r²SCAN+rVV10 run on P21/c monoclinic phase of ZrO2 with Ti dopants occupying 12.5% of cation sites, +2% biaxial strain relative to the polar phase's (111) plane, lowest-energy orientation for this phase, one Zr28Ti4O64 SQS cell finished: density = 5.874 g/cm³, effective polar phonon frequency = 322 cm-1
r²SCAN+rVV10 run on GeO2 in the amorphous state (remark: a learned potential made the glass) finished: density = 3.45 g/cm³
r²SCAN+rVV10 run on Er-substituted polar orthorhombic HfO2 with Er on 6.25% of cation sites and 1.56% of the O sites vacant to compensate it, (111)-oriented film at 0% biaxial strain, single Hf30Er2O63 special quasirandom structure finished: density = 10.383 g/cm³, effective polar phonon frequency = 305 cm-1
r²SCAN+rVV10 run on Hf0.5Zr0.5O2 in the tetragonal P42/nmc structure with Y replacing 12.5% of the cations, charge-balanced by vacancies on 3.12% of the O sites, 0% biaxial strain relative to the polar phase's (111) plane, lowest-energy orientation for this phase, one Hf14Zr14Y4O62 SQS cell (remark: the tetragonal cell is distorted, and is tetragonal only on average) finished: density = 7.853 g/cm³, effective polar phonon frequency = 272 cm-1